Calculated properties

gas-phase bond fission of RuF(CO) yielding Ru(CO) + F | PBE0-D3(BJ)//ωB97X-D3(BJ) (remark: not checked against measurements) | bond dissociation energy D_0 4.26 eV
interstitial N at the coincidence interface of RhAl(110) with O-terminated α-quartz SiO2(0001), one solute atom per 1.25 nm², matched at 10:6 surface cells, rotated by 0°, SiO2 strained by 0.9% and -1.1% | RPBE (remark: the same calculation in r2SCAN missed its lab check; an idealized interface, with no sites tried inside the SiO2; the partner has distorted; the conductor would break within itself first; the fracture surfaces are metastable; the bare oxygen-rich face may have a lower form) | Rice-Wang change in work of separation per solute atom, solute on the RhAl fracture surface (negative if embrittling) -0.23 eV
amorphous Si3N4 bearing 4.3 NH2 groups and 4.3 NH groups per square nanometer, C atom (in C6MoO6; bonded to O and Mo, and to N of the surface) of reacted Mo(CO)6 (turned into C6H2MoNO6 (with NH2 from the slab, on Si)), areal coverage of 0.86 per square nanometer | r2SCAN on r2SCAN+rVV10 geometries (remark: one small patch, and a learned potential made the glass; the surface is metastable, as it has a lower form; other products may be lower) | ground-state Bader charge of C 1.05 e
a single Co adatom on bare MgO(100) | rev-vdW-DF2 (remark: the same calculation in r2SCAN+rVV10 missed its lab check on barriers) | adatom migration barrier for hopping in the most favorable direction 0.541 eV
Nb3 Te4 (P63/m), r²SCAN geometry | r2SCAN + spin-orbit coupling + Boltzmann transport with a constant mean free path (remark: the same calculation in r2SCAN missed its lab check; without dispersion, so weakly bound layers or chains may lie too far apart; a component's sign depends on the scattering that is assumed; so anisotropic that a polycrystal's value can lie far from the mean; numerically unsure, as it hardly conducts in one direction) | initial slope dρ_H/dB of the ordinary Hall resistivity for B ∥ a at 295 K (negative if electron-like) 6.22 ×10⁻¹⁰ m³/C | low-field ordinary R_H (295 K, H ∥ c) 128 ×10⁻¹⁰ m³/C | orientation-averaged normal Hall coefficient at 295 K (low field, negative for n-type conduction) 46.8 ×10⁻¹⁰ m³/C
the reaction Ti(N(CH3)2)* → Ti(CH3NCH2)* + H* on Si-terminated C49-TiSi2(021) (axes a < c < b) | harmonic transition-state theory on rev-vdW-DF2 (remark: this method missed its lab check on barriers; the barrier may be too low, as DFT didn't follow the whole path) | log10 of the forward rate constant in s⁻¹ at 200 °C 3.2 | log10 of the forward rate constant in s⁻¹ at 300 °C 4.8 | log10 of the forward rate constant in s⁻¹ at 400 °C 5.9 | log10 of the site-normalized backward rate constant in s⁻¹ at unit coverages, 300 °C 6.4
a-InGaZnO4 cooled at a rate of 270 × 10¹² K/s, Ga atom (with a share of the trapped electrons; neighbours O at 1.86, 1.86 and 1.88 Å; nearest metal Zn at 2.45 Å; 1.96 Å from the defect) at an O vacancy (charge 0; the missing O was bonded to 1 In, 1 Ga and 1 Zn; nearest metals Zn at 1.3 Å, Ga at 2.0 Å, In at 2.4 Å, Ga at 3.2 Å and Ga at 3.5 Å) | DFT (r2SCAN) (remark: such values missed their lab check; a learned potential made the glass; the sign means little, as η is near 1) | C_Q (e²qQ/h) of ⁷¹Ga 7.4 MHz | quadrupolar asymmetry parameter η_Q 0.97
Au (Fm-3m), Sc substituting for Au at an intrinsic stacking fault (ISF) on (111) | r2SCAN (VASP) (remark: this method missed its lab check) | change in fault energy per 1% of sites, estimated for a dilute random solid solution 1.4 mJ/m²
Si(111), with one H on each top Si atom, etch step (*Si)2SiBr2 + Br(g) → (*Si)SiBr3 + *Si• (Br• breaking the Si-Si back bond; once the site has reacted with 1 HBr), 1.15 nm² cell | HSE06-D3(BJ)//r2SCAN+rVV10 (remark: not checked against measurements; without the halogen atom's spin-orbit coupling) | E_ads of the reactant prior to reaction (more negative = stronger binding) -0.44 eV
splitting of an adsorbed O2 molecule into 2 O adatoms on O-precovered Rh(211), initial O coverage 16.9 nm⁻², 1.07 nm² of surface per periodic cell | rev-vdW-DF2 (remark: not checked against measurements; the surface itself rearranges; the layer rearranges into a higher form than its reference, and a lower one may exist; an adsorbed state may be short-lived; the layer has a lower arrangement that the search missed; may include a further rebuilding of the surface; the layer is metastable; the products may have a lower form, or attract) | reaction energy relative to isolated adsorbed species, without coadsorbate interactions -0.33 eV
PH3 on the bare titanium (0001) surface, coverage 0.84 per nm², reacted: split into P (on Ti) and 3 × H (on Ti), 3 P-H bonds opened | RPBE (remark: the slab's magnetism is unchecked) | shortest bond from adsorbate P to surface Ti 2.39 Å
amorphous MgSiO3, reaction Si-O + H2O → Si-OH + H-O of one molecule with one Si-O bond, at one 1.62 Å bond picked as typical, with the attacked Si bonded to 4 O, and the leaving O to 1 Si and 2 Mg at angles of 98° and 130° to the bond | PBE0-D3(BJ) on r2SCAN+rVV10 geometries (remark: barely checked against measurements; a learned potential made the glass; other bonds change too; probably about 0.2 eV too low, to judge by coupled cluster on molecules; the search is unsure in glasses with a metal; includes the molecule's move from another atom, where it may react more easily; the attacked bond doesn't fully break) | ΔE‡ relative to the molecule's lowest minimum beside the bond 2.75 eV
a-Al2O3 (7.2 F/nm²), N atom (bonded to H and 2 C, and to Al of the surface) of intact adsorbed HNMe2, areal coverage of 0.90 per square nanometer | HSE06 ΔSCF on r2SCAN+rVV10 geometries (remark: not checked against measurements; one small patch, and a learned potential made the glass; the surface is metastable, as it has a lower form) | core-level N 1s binding-energy shift (relative to N bonded to H and 2 C in gaseous HNMe2) 2.45 eV
amorphous phase of In-Ga-Zn-O with 1:1:4 cation stoichiometry, Zn atom (bonded to 4 O; 3.59 Å from the defect) at an O vacancy holding one H (charge +1; as H on metal; the missing O was bonded to 2 Ga and 1 Zn; nearest metals Zn at 1.9 Å, Ga at 1.9 Å, Ga at 1.9 Å, Ga at 3.2 Å and Ga at 3.4 Å) | LAK on r2SCAN geometries (remark: such values missed their lab check; a learned potential made the glass) | ⁶⁷Zn C_Q -18.4 MHz
gas-phase ion-pair formation e⁻ + BH3(NHMe2) → BH2(NHMe2)⁺ + H⁻ + e⁻ | ωB97M-V//ωB97X-D3(BJ) (remark: not checked against measurements) | 0 K thermochemical limit for the reaction 8.79 eV
methylated amorphous SiO2 (a model of SiOCH), with 2.8 Si-CH3 and 1.4 OH per nm², reaction O-H* + APTES → O-Si(OEt)2(C3H8N)* + EtOH (APTES = (3-aminopropyl)triethoxysilane), 1.45 nm² cell | ωB97M-V//r2SCAN+rVV10 (remark: not checked against measurements; one patch of a glass that a learned potential made; the slab may have a lower form) | final-state energy with products adsorbed, relative to reactants at infinite separation -1.15 eV | reaction energy between isolated reactants and isolated products -0.60 eV | overall energy change from isolated reactants to isolated products (with annealing of the surface) -0.91 eV | energy of desorption of the volatile product 0.55 eV